{"compound": "a Si vacancy with added H near the interface of SiO2 on 4H-SiC(11-20)", "system": "2.3 Å into the 4H-SiC from interface 1", "method": "hybrid DFT (HSE06)", "remark": "one site in one model; the passivant doesn't stay bonded at the defect; the defect moves or rebonds away from this site; its rebonding leaves an atom further out short of a bond; its depth differs with its charge; this method missed its lab check", "thermodynamic charge-state transition energy (+2/+1) measured from the valence band top of 4H-SiC [eV]": 0.55, "thermodynamic charge-state transition energy (+1/0) measured from the valence band top of 4H-SiC [eV]": 1.58, "thermodynamic charge-state transition energy (0/-1) measured from the valence band top of 4H-SiC [eV]": 2.33}